Calculated properties

Q: What does a mean-field microkinetic model on optB88-vdW//rev-vdW-DF2 (worse than guessing on published processes) give for thermal ALD of RuAl on Al/Ru-terminated RuAl(110) from Ru(dmbd)(CO)3, then AlH3(N(CH3)3) (doses: 10 Pa for 2 s then 100 Pa for 10 s, with 5 s purges, dmbd: 2,3-dimethylbutadiene) (remark: this model missed its lab check; the model has no sink for the precursor's carbon, so any that stays limits growth; the cycles deposit an excess of the co-reactant's metal, with solid Al4C3 favoured; the co-reactant alone keeps depositing its own metal)?
A: The net Al deposition per ALD cycle at 200 °C is 1.3e+07 atoms/nm² and the net Ru deposition per ALD cycle at 200 °C is 0.030 atoms/nm².

Q: What does a mean-field microkinetic model on rev-vdW-DF2 (worse than guessing on published processes) give for thermal atomic layer deposition of Ni₂Al₃ on the aluminum-terminated (101̄1) surface of Ni₂Al₃ from Ni(TMEDA)Cl₂ followed by AlH(CH₃)₂ (doses: 10 Pa for 2 s then 100 Pa for 10 s, with 5 s purges, tmeda: tetramethylethylenediamine) (remark: this model missed its lab check; the precursor already loosens a ligand as it lands; the model has no sink for the precursor's carbon, so any that stays limits growth; the cycles deposit an excess of the co-reactant's metal, with solid C favoured; the co-reactant alone keeps depositing its own metal; not yet steady)?
A: The net Al deposition per ALD cycle at 200 °C is 28 atoms/nm² and the net Ni deposition per ALD cycle at 200 °C is 0.00 atoms/nm².

Q: What does a mean-field microkinetic model on rev-vdW-DF2 (worse than guessing on published processes) give for thermal ALD of CuAl2 on Al-terminated θ-CuAl2(001) from Cu(hfac)(cod), then Al(CH3)3 (doses: 10 Pa for 2 s then 100 Pa for 10 s, with 5 s purges, cod: 1,5-cyclooctadiene, hfac: hexafluoroacetylacetonate) (remark: this model missed its lab check; the precursor already loosens a ligand as it lands; the model has no sink for the precursor's carbon, so any that stays limits growth; saturation is unsure, as dense layers rebuild the surface; the cycles deposit an excess of the co-reactant's metal, with solid C favoured; the co-reactant alone keeps depositing its own metal)?
A: The net Al deposition per ALD cycle at 400 °C is 3.6 atoms/nm² and the net Cu deposition per ALD cycle at 400 °C is 0.00 atoms/nm².